Computed values

Within vdW-DF-cx, GaInSc2Se6 in No. 146 is found to have an elastic tensor component C13 of 51.09 GPa, an elastic tensor component C33 of 95.41 GPa, an elastic tensor component C44 of 22.01 GPa, a Poisson's ratio (Hill) of 0.355, a polycrystalline longitudinal sound velocity of 4.355 km/s and an aggregate shear-wave velocity V_S of 2.066 km/s.
Within DFT (PBEsol), Cu4PtLu in No. 216 is found to have a lowest optical-branch frequency at the BZ center (negative for an imaginary mode) of 95.15 cm-1.
Mn3InC in Pm-3m was studied in DFT (PBE), where its density of states within about 0.2 eV of the Fermi energy equals 1.036 states/eV per atom, its degree of spin polarisation around E_F equals -56.19 % and its largest atomic spin magnetic moment equals 1.858 Bohr magnetons.
MoCrO6 in Amm2 was studied in rev-vdW-DF2, where its m_e* equals 0.88 m₀.
Within PET-MAD-S 1.6 (machine-learned potential), YLaO3 in No. 156 is found to have an average volume per atom of 15.0 A^3/atom.
Ga4AlAs5 in R3m was studied in PBE+D3(BJ), where its E_form equals -0.35 eV per atom.
Ni2GeO4 in No. 227 (-0.75% isotropic strain within the (001) plane) was studied in DFT-LDA, where its largest atomic spin magnetic moment equals 1.526 Bohr magnetons. Experiment gives unstrained Ni2GeO4 (cubic, Fd-3m) an ordered moment of 2.2 μB (for Ni, 4.2 K).
Ti3TaSi3Ge in No. 6 was studied in optB86b-vdW (remark: doubtful: it includes the strain energy of another functional's geometry), where its E_form equals -0.63 eV per atom.
TaLi2SbO6 in No. 146 was studied in DFT (PBEsol), where its m_e* equals 0.69 m₀.
Within DFT (PBEsol), monoclinic TaBiBa2O6 is found to have an average volume per atom of 15.5 A^3/atom.
Ga2InN3 in No. 156 was studied in DFT-LDA, where its isotropic shear modulus μ (Hill approximation) equals 83.13 GPa, its E_VRH equals 215.5 GPa, its elastic tensor component C11 equals 304.8 GPa, its elastic tensor component C12 equals 111.7 GPa and its elastic tensor component C13 equals 96.23 GPa.
Within DFT (PBE), Cu4SbAs in No. 99 (uniaxial [100] strain of +2%) is found to have a density of states within about 0.2 eV of the Fermi energy of 0.315 states/eV per atom.
NiPdFeMn in No. 25 was studied in WC, where its magnetic moment per atom equals 1.80 μ_B/atom.
In3As2Sb in No. 44 (uniaxial [100] strain of -1%) was studied in DFT (PBE), where its average volume per atom equals 31.7 A^3/atom.
AlGaLa2O6 in No. 148 was studied in MACE-MPA-0 (machine-learned potential), where its average volume per atom equals 11.6 A^3/atom.
A nanosheet of MoSSe was studied in DFT (r2SCAN) (remark: doubtful), where its IP equals 5.65 eV.